Crystal	Symmetry	System	Functional	Remark	Result
AlGa5N6	#157	-2% uniaxial strain parallel to [11-20]	PBE	-	atomic volume 11.4 A^3/atom
HfN3RuZr	#164	-	MACE-MPA-0 (machine-learned potential)	without LO-TO splitting	maximum zone-center phonon frequency (no LO-TO splitting) 440 cm-1
ordered Hf0.5Ti0.5O2	#18	(001) biaxial strain, ε = -3%	PBE	-	atomic volume 11.1 A^3/atom
AsSbSeTe2	#160	-	vdW-DF-C09	-	atomic volume 28.5 A^3/atom
YNi2Si2	I4/mmm	at 4 GPa	PBEsol	-	relative change in volume ΔV/V0 -2.519 %
CoNiSi2W8	#89	(001) biaxial strain, ε = -3%	PBEsol	-	lattice strain Δd/d0 of the (001) planes 2.606 %
MoS4Ti	#187	-	GFN1-xTB (tight binding)	doubtful: it relaxed to a cell whose proportions differ from the given one's by over 8%	Hill shear modulus 18.63 GPa; Hill-averaged Young's modulus 50.12 GPa; C11 139.0 GPa; C12 49.69 GPa; C13 15.07 GPa
NbZrO4	Pc	-	MACE-MPA-0 (machine-learned potential)	-	atomic volume 11.3 A^3/atom
Sn2GePb	P-4m2	-	vdW-DF2	without LO-TO splitting	maximum zone-center phonon frequency (no LO-TO splitting) 167 cm-1
ordered AlP0.5As0.5	#156	-	PBEsol	-	atomic volume 21.7 A^3/atom
β′-AgMg	-	-	AM05	without LO-TO splitting	maximum zone-center phonon frequency (no LO-TO splitting) 227 cm-1
Ge2Hf5Si6W3	#25	+1.2% uniaxial strain parallel to [010]	PBEsol	-	d_max from Ge to its first coordination shell 3.188 Å; average transverse strain -0.573 %
Cu2InGaO4	P-3m1	-1.2% biaxial strain in the (0001) plane	PBE	-	calculated Eg 0.36 eV
ordered Al0.5In0.5N	#8	(001) biaxial strain, ε = -0.75%	vdW-DF2	-	me* 0.19 m0
CO8Si3	#65	-	MACE-MPA-0 (machine-learned potential)	-	atomic volume 7.8 A^3/atom
Al3B5N8	Pmm2	-	HSE06@PBE	-	calculated Eg 4.27 eV